Simulation summary

cyclo[C(CH2CH3)(SiCl2)CHCHCHCH]* decomposition to (EtCp)* and SiCl2* over Ni-terminated δ-Ni2Si(100) (indexed with b < a < c) by rev-vdW-DF2 (remark: this method missed its lab check) => intrinsic activation energy of the surface step, from the adsorbed reactant 1.32 eV
dissociative ionization of gas-phase BHBr2 by electron impact to give BBr2⁺ + H + 2e⁻ by ωB97M-V//ωB97X-D3(BJ) (remark: not checked against measurements) => reaction threshold energy from thermochemistry at 0 K 11.47 eV
hydrogenated silicon nitride glass (SiN:H, H atomic fraction 20%) represented by Si44N62H26, reaction Si-N + HBr → Si-Br + H-N of one molecule with one Si-N bond, at one 1.79 Å bond picked for a low product and as typical, with the attacked Si bonded to 1 H and 3 N, and the leaving N to 1 H and 2 Si at angles of 109° and 136° to the bond, in the product by r²SCAN+rVV10 (remark: the glass is a bond-switching model; the molecule falls apart with no barrier) => Si···N separation of the attacked centre and the leaving atom 2.38 Å, interatomic distance from the attacked Si center to the Br of the reacting molecule 2.33 Å, internuclear distance r from the transferred H to the Br of the attacking molecule 2.76 Å, N···H distance (leaving atom to transferred atom) 1.02 Å
H-covered Si(001)-2×1, reaction SiCl4(g) + H* → SiCl3* + HCl(g) (exchange with a surface group; the two bonds swap partners) at a surface Ge atom next to Si, 2.36 nm² cell by RPBE//r²SCAN+rVV10 (remark: not checked against measurements) => adsorption energy before reaction, E(adsorbed) − E(separated) 0.25 eV, ΔE_rxn from the separated reactants to the separated products 0.73 eV